Calculated properties

| formula | space group | system | theory | remark | result |
|---|---|---|---|---|---|
| amorphous oxide of In and Ga in the atomic ratio 1:1 | - | metal with a share of the trapped electrons at interstitial H (charge -1; with two electrons trapped on metals) | LAK on r2SCAN geometries | such values missed their lab check, which had only other elements; a learned potential made the glass; some sites may ionize in a larger cell; some sites aren't minima in HSE06; most sites include a lasting rearrangement of the glass; most sites are probably less stable than at charge +1 | size of the quadrupole coupling C_Q of ¹¹⁵In (mean over 47 sites where that is In) 302 MHz; size of the quadrupole coupling C_Q of ¹¹⁵In (lowest of 47 sites where that is In) 138 MHz; size of the quadrupole coupling C_Q of ¹¹⁵In (highest of 47 sites where that is In) 485 MHz; scatter (1σ) of the size of the quadrupole coupling C_Q of ¹¹⁵In (over 47 sites where that is In) 82 MHz; size of the quadrupole coupling C_Q of ¹¹⁵In (mean over the 8 sites where it's bonded to 3 O) 376 MHz; size of the quadrupole coupling C_Q of ¹¹⁵In (mean over the 26 sites where it's bonded to 4 O) 286 MHz |
| gaseous WOCl3 | - | name: trichlorooxotungsten | binary-encounter-Bethe (BEB) theory on G0W0 levels//ωB97X-D3(BJ) | not checked against measurements | total electron-impact ionization cross section at 10 eV 0.128 Å²; total electron-impact ionization cross section at 12 eV 0.296 Å²; total electron-impact ionization cross section at 15 eV 1.84 Å²; total electron-impact ionization cross section at 20 eV 5.73 Å²; total electron-impact ionization cross section at 30 eV 10.8 Å²; total electron-impact ionization cross section at 50 eV 14.9 Å² |
| Si2 V1 | P6₂22, hexagonal | O atoms dispersed at random in the lattice interstices, 12.2 per 100 lattice sites, begun with parallel moments, atoms at rest, averaged over directions | PBEsol + Kubo-Greenwood | not checked against measurements; the true value may be far higher, owing to localization; the host has few or slow carriers, so it may be off severalfold; the interstitials may not be on their most stable site; another site could change it twofold or more | residual resistivity of one spin channel alone (spin parallel to the starting moments) 620 μΩ cm; residual resistivity of one spin channel alone (spin antiparallel to the starting moments) 610 μΩ cm |
| the reaction HCHO* → HCO* + H* on Mo(110) precovered with 3.6 PF3 per nm² | - | 1.12 nm² cell | optB88-vdW//rev-vdW-DF2 | not checked against measurements | reaction energy (each species adsorbed separately) -0.37 eV |
| gas-phase reaction TiF(OMe)3 → TiF(OMe)2 + OMe | - | - | a collision-limit estimate on ωB97M(2)//PBE0-D3(BJ) | not checked against measurements | log10 of an upper bound on the high-pressure rate constant in s⁻¹ (200 °C) -24.5; log10 of an upper bound on the high-pressure rate constant in s⁻¹ (300 °C) -16.8; log10 of an upper bound on the high-pressure rate constant in s⁻¹ (400 °C) -11.4 |
| 4H-SiC | P6₃mc, hexagonal | point defect Alᵢ, 4H polytype, charge +1, no free-carrier scattering, averaged over directions | r2SCAN + T-matrix and Boltzmann transport | this method missed its lab check on dopants that give free carriers; the defect's scattering is probably a little low | threshold defect concentration (lowering the lattice thermal conductivity at 300 K by 10%) 5.1e+18 cm⁻³; threshold defect concentration (lowering the lattice thermal conductivity at 300 K by 50%) 8.8e+19 cm⁻³ |
| amorphous oxide of Ga and Zn in the atomic ratio 1:5 | - | O atom (neighbours Zn at 1.96 Å (which has 4 O), Zn at 1.99 Å (3 O), Zn at 2.06 Å (4 O), Zn at 2.10 Å (5 O); 2.49 Å from the defect) at an O vacancy (charge 0; the missing O was bonded to 1 Ga and 2 Zn; nearest metals Zn at 1.6 Å, Zn at 1.6 Å, Ga at 1.6 Å, Zn at 3.2 Å and Zn at 3.4 Å) | r2SCAN with a full core hole | such values missed their lab check; a learned potential made the glass | shift of the onset of the O K-edge absorption (relative to the same atom without the defect) -0.36 eV; shift of the centroid of the O K-edge absorption (relative to the same atom without the defect) -0.16 eV |
| amorphous oxide of In and Ga in the atomic ratio 1:5 | - | Ga atom (bonded to 5 O; to 4 O without the defect; 2.87 Å from the defect) at interstitial H (charge +1; as a hydroxyl; nearest metals Ga at 2.3 Å, Ga at 2.5 Å, Ga at 2.6 Å, Ga at 2.7 Å and Ga at 2.9 Å) | r2SCAN meta-GGA | not checked against measurements; a learned potential made the glass; without the cell's charged background, about 0.2 eV higher per unit of positive charge; with the core hole its sign may differ | initial-state Ga 1s binding-energy shift (relative to its element's mean in the defect-free film) -0.03 eV; initial-state Ga 1s binding-energy shift (relative to the same atom without the defect) 0.22 eV |
| Al3 Ni2 | P3̄m1, trigonal | interstitial I diffusion, at rest I takes a site of Al and pushes that atom out, in the fastest direction, along [001], under 1 bar each of HI and H2, as if the solution stayed dilute and no compound formed | r2SCAN + harmonic transition-state theory | not checked against measurements; the lowest interstitial has a host atom off its site, which may take a high barrier to reach; in the undisturbed crystal it would dissolve less, bind to vacancies much more strongly and perhaps move faster; one saddle of the network is mostly a move of host atoms, with an assumed prefactor; reaching this path from the most stable site may cost more | log10 of the permeability in atoms/(m s) (100 °C) -65.0; log10 of the permeability in atoms/(m s) (400 °C) -28.6; log10 of the permeability in atoms/(m s) (800 °C) -11.6 |
| lone Bi ad-atom directly on GaAs(110), with no layer in between | - | unreacted with the surface | HSE06+D3(BJ)//r2SCAN+rVV10 | the same calculation in r2SCAN+rVV10 missed its lab check | binding energy against the free atom (positive if bound) 2.03 eV |
| an isolated pair of neutral Lu and Ta atoms | - | lowest electronic state found, spin-unrestricted | scalar-relativistic r2SCAN | - | expectation value of S² (0.9 Å apart) 2.01; expectation value of S² (1 Å apart) 2.01; expectation value of S² (1.1 Å apart) 2.01; expectation value of S² (1.2 Å apart) 2.01; expectation value of S² (1.3 Å apart) 2.01; expectation value of S² (1.4 Å apart) 1.01 |
| Ag atom dissolved interstitially in amorphous Al₃O₃N | - | charge +1, mean over cells | r2SCAN meta-GGA | not checked against measurements; a learned potential made the glass; a lower path may be missing | barrier to migrate 10 Å from its lowest site 2.49 eV |
| amorphous 1:1:4 indium-gallium-zinc oxide | - | metal with a share of the trapped electrons at interstitial H (charge -1; with two electrons trapped on metals) | HSE06 on r2SCAN geometries | such values missed their lab check, which had only other elements; a learned potential made the glass; some sites may ionize in a larger cell; some sites aren't minima in HSE06; some sites include a lasting rearrangement of the glass; most sites are probably less stable than at charge +1 | size of the quadrupole coupling C_Q of ¹¹⁵In (mean over 26 sites where that is In) 318 MHz; size of the quadrupole coupling C_Q of ¹¹⁵In (lowest of 26 sites where that is In) 174 MHz; size of the quadrupole coupling C_Q of ¹¹⁵In (highest of 26 sites where that is In) 525 MHz; scatter (1σ) of the size of the quadrupole coupling C_Q of ¹¹⁵In (over 26 sites where that is In) 100 MHz; size of the quadrupole coupling C_Q of ¹¹⁵In (mean over the 12 sites where it's bonded to 3 O) 326 MHz; size of the quadrupole coupling C_Q of ¹¹⁵In (mean over the 10 sites where it's bonded to 4 O) 296 MHz |
| the gas-phase silylation NiCl2 + SiH2Cl2 → Ni(SiHCl2)Cl + HCl | - | - | ωB97X-D3(BJ) | - | activation entropy at 298 K and 1 bar (from separated reactants, triplet path) -140.7 J/(mol K); zero-point contribution to the activation enthalpy (from separated reactants, triplet path) -5.9 kJ/mol |
| Mo3 Si1 | Pm3̄n, cubic | bromine trapped by the silicon vacancy | RPBE on rescaled r2SCAN geometries | not checked against measurements; the small cell strains the interstitial, raising its energy | log10 of the vacancies per host atom needed to trap half of the Br (100 °C) -104.8; log10 of the vacancies per host atom needed to trap half of the Br (400 °C) -58.5; log10 of the vacancies per host atom needed to trap half of the Br (800 °C) -37.0 |
| amorphous In-Zn oxide (In:Zn = 1:5) | - | In atom (neighbours O at 2.13, 2.14, 2.15, 2.16, 2.21 and 2.29 Å; nearest metal Zn at 3.04 Å), defect-free, quenched sample 5 | r2SCAN ΔSCF | not checked against measurements; a learned potential made the glass | core-level In 3d binding-energy shift (relative to its element's mean in the defect-free film) -0.39 eV |
| InAl3P4 | P-43m | Bi on Al's site, an ordered alloy | DD-RSH-CAM | - | distance from the Bi atom to its nearest neighbour, P (charge +2) 2.57 Å; displacement of the Bi atom from the lattice site (charge +2) 0.00 Å; distance from the Bi atom to its nearest neighbour, P (charge +1) 2.65 Å; displacement of the Bi atom from the lattice site (charge +1) 0.00 Å |
| C | Fd3̄m, cubic | point defect W_C, net spin 0 μB at charge -2 and 1 μB at charge -3 | HISS | an unsure charge correction; such barriers missed their lab check, and real ones can be far lower | classical capture barrier from the configuration-coordinate curves (electron capture at charge -2) 0.00 eV; Marcus capture barrier (electron capture at charge -2) 0.00 eV |
| As1 B1 | F4̄3m, cubic | in tension along [221], other stresses relaxed | r2SCAN meta-GGA | - | stiffness of the softest long-wavelength acoustic wave (at 15% tensile strain) 29.6 GPa |
| amorphous Hf2Si2O5N2 | - | one H2O molecule | transition-state theory on rev-vdW-DF2 on r2SCAN+rVV10 geometries | not checked against measurements; a learned potential made the glass; may hold only below about 10^-5 Pa; for the intact gas, which may also react with the glass; may be too low, as a cell with no path isn't counted; uncertain by an order of magnitude or more; a real film may be far more permeable; in some cells the gas reacts beyond the saddle, or a lower path may be missing | log10 of the permeability in mol/(m s Pa) (dilute gas, 25 °C, median over 4 cells) -49.3 |
| Si₄₆N₃₂C₂₆H₂₈ model of a-SiCN:H at 21 at% H | - | reaction Si-H + H2 → Si-H + H2 of one molecule with one Si-H bond, at one 1.46 Å bond picked for a low product, with the attacked Si bonded to 1 H, 2 N and 1 C, and the leaving H to 1 Si | r2SCAN+rVV10 | not checked against measurements; the glass is a bond-switching model; this glass's gap and easiest reactions may be those of defects | energy of the molecule beside the bond before it reacts (relative to the free gas and the empty glass) -0.15 eV |
| monoclinic HfO₂ | P2₁/c, monoclinic | Nb_Hf–Ba_Hf complex, charge 0, spin 1/2, about C1 symmetry, nucleus: O with 1 O at 2.04 Å and 4 Hf at 2.13 to 2.77 Å, with the most spin | HSE06 hybrid DFT | this charge is never the stable one | principal ¹⁷O hyperfine value (smallest in size) 3.99 MHz; principal ¹⁷O hyperfine value (middle in size) 5.59 MHz; principal ¹⁷O hyperfine value (largest in size) -258 MHz; core-polarization part of the isotropic ¹⁷O hyperfine coupling 75.5 MHz |
| amorphous 5:1:6 indium-gallium-zinc oxide | - | In atom (bonded to 5 O; 3.05 Å from the defect) at interstitial H (charge -1; as a hydroxyl; nearest metals Zn at 2.4 Å, In at 2.4 Å, Zn at 2.4 Å, In at 2.5 Å and Zn at 2.9 Å) | r2SCAN meta-GGA | not checked against measurements; a learned potential made the glass; the structure isn't a minimum in HSE06; it may ionize in a larger cell; metals trap two of the electrons, and in HSE06 such forms are almost never as stable as charge +1; without the cell's charged background, about 0.2 eV higher per unit of positive charge; with the core hole its sign may differ | initial-state In 1s binding-energy shift (relative to its element's mean in the defect-free film) 0.34 eV; initial-state In 1s binding-energy shift (relative to the same atom without the defect) 0.17 eV |
| a-La₂Si₂O₇ | - | reaction Si-O + H2 → Si-H + H-O of one molecule with one Si-O bond, at one 1.63 Å bond picked as typical, with the attacked Si bonded to 4 O, and the leaving O to 1 Si and 2 La at angles of 103° and 134° to the bond | rev-vdW-DF2 on r2SCAN+rVV10 geometries | barely checked against measurements; a learned potential made the glass; other bonds change too; probably about 0.2 eV too low, to judge by coupled cluster on molecules; the search is unsure in glasses with a metal; the highest of 2 saddles; includes the molecule's move from another atom, where it may react more easily | activation barrier (from the molecule's lowest state beside the bond) 2.06 eV |
| Ir(111), with a quarter layer of O in fcc hollows (2×2) | - | C atom (bonded to 3 H and B; one of 3 alike) of intact adsorbed BMe3, coverage 0.98 per nm² | r2SCAN ΔSCF on r2SCAN+rVV10 geometries | not checked against measurements | core-level C 1s binding-energy shift (relative to C bonded to 3 H and B in gaseous BMe3, after adding the adsorbate-free surface's work function) -2.30 eV; initial-state part of the C 1s shift (relative to C bonded to 3 H and B in gaseous BMe3, after adding the adsorbate-free surface's work function) -0.08 eV; final-state (screening) part of the C 1s shift (relative to C bonded to 3 H and B in gaseous BMe3, after adding the adsorbate-free surface's work function) -2.22 eV |
| 5-atom Au cluster on bare CoSi₂(111), ending in a Si-Co-Si trilayer | - | unreacted with the surface | RPBE | the same calculation in r2SCAN+rVV10 missed its lab check; a larger cell may hold a lower, longer shape | energy of the heaped or upright form less the flat-lying form -0.05 eV |
| reaction CH3OH* → CH3* + OH* on Rh(211) precovered with 1.7 hfac per nm² | - | 1.78 nm² cell, hfac: hexafluoroacetylacetonate | optB88-vdW//rev-vdW-DF2 | not checked against measurements; the layer has a lower arrangement that the search missed; the search may have missed a lower arrangement of the layer | reaction energy (each species adsorbed separately) -0.50 eV |
| amorphous In-Ga oxide (In:Ga = 1:2) | - | O atom (bonded to 1 In and 2 Ga; 3.48 Å from the defect) (the lower in coupling of 2 such) at an O vacancy (charge 0; the missing O was bonded to 3 Ga; nearest metals Ga at 1.6 Å, Ga at 2.0 Å, Ga at 2.1 Å, In at 3.3 Å and Ga at 3.4 Å) | HSE06 on r2SCAN geometries | such values missed their lab check; a learned potential made the glass; includes a lasting rearrangement of the glass; the sign means little, as η is near 1 | quadrupole coupling C_Q of ¹⁷O 4.64 MHz |
| isolated Pt adatom on NH-terminated TiN(111) (1 ML NH on the sites of the next N layer) | - | - | r2SCAN+rVV10 | a lower site may have been missed; an idealized termination | distance to the nearest H atom (at the easiest hop's saddle) 1.53 Å; height above the clean surface's outermost atom (at the easiest hop's saddle) 1.84 Å; Bader charge (at the easiest hop's saddle) -0.34 e; magnitude of its Hirshfeld spin moment (at the easiest hop's saddle) 0.00 μB |
| TaN(001)/a-Al₂O₃/TaN(001) MIM structure | - | Al atom (bonded to 5 O at 1.82 to 2.05 Å; 3.1 Å into the amorphous Al2O3 from the electrode's outer plane) in a stack | r2SCAN meta-GGA | one small model of the interface; the stack has a lower, rebuilt form | Bader charge of Al (ground state) 2.58 e; gain of electrons on the atom with a core hole (in the bands within about 1 eV of the Fermi level) 0.15 |
| amorphous 3:2:1 indium-gallium-zinc oxide | - | Ga atom (bonded to 4 O; 2.84 Å from the defect) at an O vacancy holding one H (charge -1; as H on metal; the missing O was bonded to 1 In, 1 Ga and 1 Zn; nearest metals In at 1.9 Å, Ga at 2.0 Å, Zn at 2.4 Å, In at 2.5 Å and Ga at 3.0 Å) | LAK on r2SCAN geometries | such values missed their lab check; a learned potential made the glass; it may ionize in a larger cell; metals trap two of the electrons, and in HSE06 such forms are almost never as stable as charge +1; includes a lasting rearrangement of the glass; the sign means little, as η is near 1 | quadrupole coupling C_Q of ⁷¹Ga -15.7 MHz |
| bare Al(111) surface | - | surface Al atom (bonded to 8 Al, and to N of the adsorbate; 0.1 Å above the adsorbate-free surface's top heavy atom; one of 2 alike) beside intact adsorbed N2O, coverage 0.91 per nm² | PBEsol ΔSCF on r2SCAN+rVV10 geometries | its lab check passed, but had no case like this; at best metastable, as a reacted form is lower | core-level Al 2p3/2 binding energy (from the Fermi level, calibrated to one measured line) 73.00 eV; core-level Al 2p3/2 binding-energy shift (relative to the substrate's own line) 0.35 eV |